r2SCAN, without spin-orbit coupling, over all directions run on ZnSrO2 (space group Pnma, #62) finished: electron effective mass = 0.35 m₀
r2SCAN+rVV10 run on LuPrO3 (space group Pnma, #62) finished: electron effective mass = 1.85 m₀
r2SCAN, without spin-orbit coupling, over all directions run on SiC (space group Pbca, #61) finished: electron effective mass = 0.40 m₀; vs experiment: SiC (alpha, wurtzite, P63mc): electron mass 0.6 m_e (300 K)
r2SCAN meta-GGA run on MgCN2 (space group R-3m) finished: electron effective mass = 0.95 m₀
HSE06 with spin-orbit coupling where it matters, over all directions run on Zn7MgO8 (space group P3m1, #156) finished: electron effective mass = 0.27 m₀
r2SCAN+rVV10, without spin-orbit coupling, over all directions run on ZnBe4Se5 (space group P21) finished: electron effective mass = 0.51 m₀
r2SCAN+rVV10 run on ZnSn(BO3)2 (space group R-3) finished: electron effective mass = 0.54 m₀
r2SCAN, without spin-orbit coupling, over all directions run on alpha-quartz SiO2 (space group P3221) finished: electron effective mass = 0.50 m₀; vs experiment: SiO2 (amorphous): electron mass 0.5 m_e (film, tunnelling effective mass, thermally grown thin oxide, Fowler-Nordheim tunnelling)
r2SCAN+rVV10 run on GaMgLiO3 (space group Cmc2_1, #36) finished: electron effective mass = 0.38 m₀
HSE06 with spin-orbit coupling where it matters, over all directions run on Zn4B6O13 (space group I-43m, #217) finished: electron effective mass = 0.68 m₀
HSE06 with spin-orbit coupling where it matters, over all directions run on MgBe2Al2N4 (space group P-3m1) finished: electron effective mass = 0.55 m₀
r2SCAN+rVV10, without spin-orbit coupling, over all directions run on Ta2Zn4O9 (space group P-3c1, #165) finished: electron effective mass = 0.57 m₀